Computed values

According to PET-MAD-S 1.6 (machine-learned potential), a neutral Sb vacancy (site 1 of 5) in In6AsSb5 [P4mm] (24-atom cell, from the pure elements) has a formation energy of 0.59 eV.

According to DFT-r2SCAN, V_N^0 in CaAsN [P2_1/m] (48 atoms/cell) has a mean outward shift of the defect site's first shell of neighbours of -0.146 Å and a largest shift of a host atom of 0.172 Å.

According to DFT-HSE06, the (001) surface of VB3 [C2/m] (16.5 Å film) has a work function of 4.41 eV.

At the DFT-r2SCAN level, ordered ZrIn0.5Al0.5 [I-4m2] shows a density of states within about 0.4 eV of the Fermi level of 0.573 states/eV per atom.

According to DFT-PBEsol, Ga_Zn in intermetallic CaCu2Zn2 [I4/mmm] (1/10 substitution) has a density of states within about 0.4 eV of the Fermi level of 0.442 states/eV per atom.

At the HISS+SOC level, a (001) slab of CoGeTe [Pbca] (5.5 Å thick film) shows an ionization potential of 5.51 eV.

At the PET-OMAD-S (machine-learned potential) level, a neutral Cu vacancy (next to 6 Ag and 6 Cu) in Ag2Cu7 [P-31m] (27-atom cell, Ag-rich) shows a formation energy of 0.92 eV.

According to DFT-PBEsol, a (100) slab of intermetallic MgPd2Ag6 [C2/m] (11.5 Å thick film) has a surface energy of 1.24 J/m2.

At the DFT-r2SCAN level, In3Ga3P4Sb2 [P1] shows a lattice constant a of 4.161 Å, a lattice constant b of 8.448 Å and a lattice constant c of 9.381 Å.

According to DFT-PBEsol, La2FeAlO6 (lanthanum iron aluminum oxide) [C2/m] (remark: not the ground state) has a largest spin moment on one atom of 3.879 μB.

According to r²SCAN-L, V_Mg^0 in ordered Mg0.25Cd0.25Zn0.5O [P2/m] (32-atom cell, chemical potentials of the pure elements) (remark: doubtful: it includes the strain energy of another functional's geometry) has a formation energy of 6.07 eV.

According to DFT-r2SCAN, YCuSTe [P21/c] has a volume of 21.7 Å³/atom.

According to GAM, a (100) slab of HfCoSi2 (hafnium cobalt silicide) [Cmcm] (9.3 Å thick film) has a theoretical band gap of 0.00 eV.

At the DFT-PBEsol level, a (11-20)-oriented film of LaRhGe (lanthanum rhodium germanide) (~8 Å thick, indexed on the ordered crystal's axes, outermost Ge replaced by Pb) shows a theoretical band gap of 0.00 eV.

According to HISS, a (010) slab of Mg2AgInSe4 (magnesium silver indium selenide) [Cm] (8.5 Å thick film) has a theoretical smallest direct gap of 2.601 eV.

At the HISS level, a (100) slab of LaIr2GaGe (lanthanum iridium gallium germanide) [P4/nmm] (8.4 Å thick film) shows a theoretical band gap of 0.00 eV.

According to DFT-PBEsol, a free-standing 2D crystal of Hf2TiTe6 (hafnium titanium telluride) has a work function of 4.82 eV.

At the DFT-r2SCAN level, ordered In0.25Al0.75P0.625As0.375 [P3m1] shows a lattice constant a of 3.987 Å and a lattice constant c of 26.32 Å.

At the GAM level, a neutral In-on-Au antisite in Pd2Au3AgIn3 [P-62m] (27-atom cell, from the pure elements) (remark: doubtful: it includes the strain energy of another functional's geometry) shows a formation energy of 0.10 eV.

At the DFT-r2SCAN level, MgLaPd2 [R-3m] shows a formation energy of -0.76 eV/atom.

According to DFT-HSE06, Cr_Nb in L10 NbIr (1/16 substitution) has a density of states within about 0.4 eV of the Fermi level of 0.548 states/eV per atom.

At the DFT-r2SCAN level, the (110) surface of Hf5ZrCo4 [P4/mmm] (8.9 Å film) shows a theoretical band gap of 0.00 eV.

At the DFT-HSE06 level, a (10-10) slab of Sc2C (scandium carbide) [P-3m1] (5.7 Å thick film) shows a density of states within about 0.2 eV of the Fermi level of 0.824 states/eV per atom.

At the DFT-HSE06 level, Co_Ni (site 2 of 3) in Ba6Ni5O15 (barium nickel oxide) [R32] (1/5 substitution) (remark: doubtful: it includes the strain energy of another functional's geometry) shows a substitution energy of -0.24 eV.